{"formula": "Ba2Bi2O5", "sg": "P21/c", "case": "(011) surface, ending in Bi over O", "xc": "r2SCAN", "calculated gap at face [eV]": 2.33}
{"formula": "orthorhombic BaF4Mg(0 1 0) surface", "sg": "Cmc21, orthorhombic", "case": "F-terminated, with F and Ba beneath", "xc": "r2SCAN", "calculated gap at face [eV]": 7.68}
{"formula": "rhombohedral B6O18RhSr6Y(3-2-12) surface", "sg": "R-3, rhombohedral", "case": "O-terminated, with O, O and O beneath", "xc": "r2SCAN", "calculated gap at face [eV]": 0.77}
{"formula": "wurtzite AlSb(21-30) surface", "sg": "P63mc, hexagonal", "case": "AlSb-terminated, with AlSb beneath", "xc": "r²SCAN+rVV10", "calculated gap at face [eV]": 1.19}
{"formula": "orthorhombic Na2S2Zn(1 1 0) surface", "sg": "Ibam, orthorhombic", "case": "Na-terminated, with S beneath", "xc": "r2SCAN", "calculated gap at face [eV]": 2.90}
{"formula": "monoclinic AgAuS4(0 1 0) surface", "sg": "P2/c, monoclinic", "case": "Ag-terminated, with 2 S beneath", "xc": "r2SCAN", "calculated gap at face [eV]": 0.51}
{"formula": "tetragonal Ca3S4Sn(1 1 1) surface", "sg": "P4/mmm, tetragonal", "case": "terminated by a half-occupied layer of SnS, with CaS beneath", "xc": "r2SCAN", "calculated gap at face [eV]": 0.55}
{"formula": "monoclinic RbMnF4·H2O(1 0 1) surface", "sg": "C2/c, monoclinic", "case": "terminated by H (out of FH), with Rb, F (out of FH) and O beneath", "xc": "r²SCAN+U", "calculated gap at face [eV]": 2.00}